Calculations on C6HfSi4V in Cm with DFT-LDA yield a computed VBM–CBM gap of 0.0 eV.

Calculations on Ni3O8 in R-3 with MACE-MPA-0 (machine-learned potential) yield a V/N of 10 A^3/atom.

With SOGGA, we obtain for Ti6ZnGa in Pm-3 (+1.5% biaxial strain in the (001) plane) a computed VBM–CBM gap of 0.0 eV.

Calculations on AlSi2Y in P-3m1 with DFT (PBEsol) yield a formation energy per atom of -0.5 eV atom⁻¹.